Within SOGGA, NiZnScMg [F-43m, no. 216] is found to have a lowest optical-branch frequency at the BZ center (negative for an imaginary mode) of 103.0 cm⁻¹.

ordered SnS1.5Se0.5 [Ima2, no. 46] (-2% biaxial strain in the (001) plane) was studied in PBEsol, where its lowest optical-branch frequency at the BZ center (negative for an imaginary mode) equals 51.16 cm⁻¹, its κ_l,avg (300 K) equals 5.096 W/m·K and its κ_l,avg (300 K, no isotope scattering) equals 5.170 W/m·K.

Nb2TaSb3 [Imm2, no. 44] (at 1.5 GPa) was studied in r2SCAN, where its lowest optical-branch frequency at the BZ center (negative for an imaginary mode) equals 42.78 cm⁻¹.

Within N12, AlAgSiS4 [I-4, no. 82] (+0.5% biaxial strain in the (001) plane) is found to have a lowest optical-branch frequency at the BZ center (negative for an imaginary mode) of 67.41 cm⁻¹, a direction-averaged optical dielectric constant of 4.994, a directionally averaged long-wavelength refractive index of 2.235 and a birefringence Δn (n_e − n_o) of -0.015.

LaCoP [I41md] was studied in PET-OMat-S (machine-learned potential), where its lowest optical-branch frequency at the BZ center (negative for an imaginary mode) equals 84.02 cm⁻¹.

Within r²SCAN+D3(BJ)-ATM, LaBi2O4Br [P4/mmm] (+0.8% uniaxial strain along [100]) is found to have a lowest optical-branch frequency at the BZ center (negative for an imaginary mode) of 53.11 cm⁻¹, a direction-averaged optical dielectric constant of 5.513 and a directionally averaged long-wavelength refractive index of 2.348.

Within PBEsol, Ga2InN2As [P3m1, no. 156] (at 10 GPa) is found to have a lowest optical-branch frequency at the BZ center (negative for an imaginary mode) of 46.75 cm⁻¹.

Ba3As2 [P-3m1, no. 164] was studied in PBEsol, where its lowest optical-branch frequency at the BZ center (negative for an imaginary mode) equals 66.55 cm⁻¹.

Within PBEsol, TaLaSr2O6 [R-3, no. 148] is found to have a lowest optical-branch frequency at the BZ center (negative for an imaginary mode) of 77.79 cm⁻¹, a direction-averaged optical dielectric constant of 4.477, a directionally averaged long-wavelength refractive index of 2.116 and a birefringence Δn (n_e − n_o) of -0.025.

Within r²SCAN+D3(BJ), BSF [P21/m] is found to have a lowest optical-branch frequency at the BZ center (negative for an imaginary mode) of 87.23 cm⁻¹.

Within rigid-ion Morse (force field), ilmenite-type MnGeO3 is found to have a lowest optical-branch frequency at the BZ center (negative for an imaginary mode) of 170.2 cm⁻¹.

Within PBEsol, BaSrPd2Ga2Sn4 [Amm2] is found to have a lowest optical-branch frequency at the BZ center (negative for an imaginary mode) of 61.61 cm⁻¹.

Within r2SCAN, SnGdN [P4/nmm, no. 129] is found to have a lowest optical-branch frequency at the BZ center (negative for an imaginary mode) of 27.52 cm⁻¹.

Within PBEsol, Si3Ni2 [I4/mmm, no. 139] is found to have a lowest optical-branch frequency at the BZ center (negative for an imaginary mode) of 146.2 cm⁻¹.

Within BLYP, LiO [P4_2/mnm, no. 136] (+1.6% uniaxial strain along [100], other dimensions held) is found to have a lowest optical-branch frequency at the BZ center (negative for an imaginary mode) of 142.8 cm⁻¹.

Ir7Fe [Fm-3m, no. 225] (at 10 GPa) was studied in r2SCAN (remark: not the ground state), where its lowest optical-branch frequency at the BZ center (negative for an imaginary mode) equals 94.11 cm⁻¹.

Within GFN1-xTB (tight binding), GeC [P-6m2, no. 187] (-3% biaxial strain in the (0001) plane, other dimensions held) is found to have a lowest optical-branch frequency at the BZ center (negative for an imaginary mode) of 92.17 cm⁻¹.

Within r2SCAN, Ge2Sn3 [R3m] (+4.5% biaxial strain in the (0001) plane, other dimensions held) is found to have a lowest optical-branch frequency at the BZ center (negative for an imaginary mode) of 31.29 cm⁻¹.

NbW3C4 [Cmm2, no. 35] was studied in PBEsol, where its lowest optical-branch frequency at the BZ center (negative for an imaginary mode) equals 166.6 cm⁻¹, its electron-phonon interaction constant lambda equals 0.395 and its electron mean free path λ (300 K) equals 8.839 nm.

Cu4PtTa [F-43m, no. 216] was studied in EAM (force field), where its lowest optical-branch frequency at the BZ center (negative for an imaginary mode) equals 59.09 cm⁻¹.

Co4MoTi5 [P4/mmm, no. 123] (+1.5% biaxial strain in the (110) plane, other dimensions held) was studied in MACE-MPA-0 (machine-learned potential), where its lowest optical-branch frequency at the BZ center (negative for an imaginary mode) equals 51.62 cm⁻¹.

Mg3SnS4 [P4/mmm] (+1.8% shear strain between [100] and [001]) was studied in r2SCAN, where its lowest optical-branch frequency at the BZ center (negative for an imaginary mode) equals 68.92 cm⁻¹.

Within r²SCAN+rVV10, 2H-WTe2 [P6_3/mmc, no. 194] (+2.4% biaxial strain in the (0001) plane, other dimensions held) is found to have a lowest optical-branch frequency at the BZ center (negative for an imaginary mode) of 19.42 cm⁻¹.

AlFeMnW [F-43m, no. 216] (+2% biaxial strain in the (001) plane, other dimensions held) was studied in SevenNet-0 (machine-learned potential), where its lowest optical-branch frequency at the BZ center (negative for an imaginary mode) equals 126.6 cm⁻¹.

Within PBEsol, Ga2BaO4 [I4_1/a, no. 88] is found to have a lowest optical-branch frequency at the BZ center (negative for an imaginary mode) of -68.18 cm⁻¹, a direction-averaged optical dielectric constant of 4.509, a directionally averaged long-wavelength refractive index of 2.123 and a birefringence Δn (n_e − n_o) of 0.112.

PtGe2 [Pnnm, no. 58] (+2% biaxial strain in the (001) plane) was studied in r2SCAN, where its lowest optical-branch frequency at the BZ center (negative for an imaginary mode) equals 80.36 cm⁻¹.

CsY2TlSe4 [P-6m2] (+1% uniaxial strain along [0001], other dimensions held) was studied in PBEsol, where its lowest optical-branch frequency at the BZ center (negative for an imaginary mode) equals 35.75 cm⁻¹, its direction-averaged optical dielectric constant equals 6.945, its directionally averaged long-wavelength refractive index equals 2.635 and its birefringence Δn (n_e − n_o) equals -0.084.

Within SevenNet-0+D3(BJ) (machine-learned potential), ordered Ag2AuTa0.5Nb0.5S4 [P-4m2, no. 115] (-3% biaxial strain in the (001) plane) is found to have a lowest optical-branch frequency at the BZ center (negative for an imaginary mode) of -42.34 cm⁻¹.

Ga2CoRu [P4/mmm, no. 123] was studied in PBEsol, where its lowest optical-branch frequency at the BZ center (negative for an imaginary mode) equals 105.2 cm⁻¹, its phonon contribution to the basal-plane electrical resistivity at 300 K equals 5.580 μΩ cm, its c-axis electron-phonon resistivity at 300 K equals 6.717 μΩ cm, its electron-phonon interaction constant lambda equals 0.127 and its electron mean free path λ (300 K) equals 19.61 nm.

PtMoTiHf [P4mm, no. 99] was studied in HSE06, where its lowest optical-branch frequency at the BZ center (negative for an imaginary mode) equals 83.37 cm⁻¹.

zinc-blende AlSb (+1% uniaxial strain along [110]) was studied in HSE06, where its lowest optical-branch frequency at the BZ center (negative for an imaginary mode) equals 317.4 cm⁻¹.

ordered Ba2MgSb1.5As0.5 [Cm, no. 8] was studied in PET-MAD-S 1.6 (machine-learned potential), where its lowest optical-branch frequency at the BZ center (negative for an imaginary mode) equals 50.26 cm⁻¹.